fluorinated monoclinic HfO2 (001) bearing 7.6 bridge-bonded F/nm², then modified by 0.9/nm² substitutions of 2 F for an O, recoil ejection of HfF3 from the surface, single trajectory, E_recoil = 23.94 eV, HfF3 with its bridging ligands kicked collectively along the outward normal, 4 Hf–O + 3 F–Hf bonds to the surface, Hf depth 2.30 Å below the top atom, cell area 1.06 nm², 0 K, leaving fragment = kicked atoms + ligands still attached − any lost by r2SCAN molecular dynamics (remark: may be off, as the trajectory didn't conserve energy well) -> backward pull on the departing fragment at 13.29 fs 8.71 eV/Å, backward pull on the departing fragment at 26.16 fs 7.54 eV/Å, backward pull on the departing fragment at 39.89 fs 5.19 eV/Å, backward pull on the departing fragment at 54.9 fs 4.47 eV/Å, backward pull on the departing fragment at 72.59 fs 3.35 eV/Å, backward pull on the departing fragment at 90.39 fs 0.04 eV/Å